Simulation summary

With HSE, we obtain for hexagonal GST225 a calculated direct band gap of 0.47 eV and a calculated band gap with SOC of 0.11 eV. Experimentally, Ge2Sb2Te5 (P-3m1) has an optical gap of 0.5 eV (hexagonal).
With HSE, we obtain for monoclinic BiTaBr2F6 [C2, no. 5] a calculated direct band gap of 4.19 eV.
Calculations on monoclinic Zn3PIBr2 [Pm, no. 6] with HSE yield a calculated direct band gap of 2.83 eV.
With HSE, we obtain for Li2HfN2 [P-3m1] a calculated direct band gap of 3.86 eV.
Calculations on monoclinic CaCdB8O14 [Pm, no. 6] with HSE yield a calculated direct band gap of 5.66 eV.
With HSE, we obtain for Tl3(TeO3)F [R3] a calculated direct band gap of 3.43 eV.
With r²SCAN+rVV10, we obtain for OsSbP [Pmn21] a calculated direct band gap of 1.13 eV.
Calculations on HgSn2Br6 [C2/m] with HSE yield a calculated direct band gap of 2.69 eV.